Calculated properties

## Y2Ga3Al3 [R-3m], neutral Al-on-Ga antisite, 32-atom cell, from the pure elements
DFT (PBEsol) results
formation energy: 0.15 eV